Calculated properties

monoclinic Y2C2BrF in C2/m, No. 12 by r2SCAN+rVV10 => mean in-plane plasma energy ħω_p 4.93 eV
orthorhombic SbSeBr in Pnma, No. 62 by HSE06 hybrid DFT => calculated minimum direct band gap 2.15 eV
orthorhombic Ba2Al2GeSi in Imm2, No. 44 by r2SCAN+rVV10 => ΔEf -0.53 eV/atom
cubic Zr4Sb3 in I-43d, No. 220 by r2SCAN meta-GGA => ΔEf -0.79 eV/atom
tetragonal Li2Pt2B in P4/mbm, No. 127, wavelength: 633, thickness: 10 by PBEsol, from the optical spectrum => Drude plasma energy ħω_p 4.37 eV
rhombohedral NaTaO3 in R3m, No. 160 by r2SCAN meta-GGA => optical dielectric constant calculated with r2SCAN 4.57
rhombohedral NaNbTeS in R3m, No. 160, temperature: 300 by Boltzmann equation in r2SCAN => κl,avg (300 K, phonon BTE, r2SCAN) 7.44 W/(m·K)
rhombohedral RbBiS2 in R-3m, No. 166 by r2SCAN meta-GGA => V/N 28.9 Å^3/atom